Calculated properties

Within ωB97X-D3(BJ), the product complex for the gas-phase ligand-exchange reaction RuOF4 + TiCl4 → RuOClF3 + TiCl3F (multiplicity = 1) is found to have a MBO of the extra O–Cl bond between the two reactants of 0.14 and a Σq_Hirshfeld (atoms of reactant 1) of -0.03 e.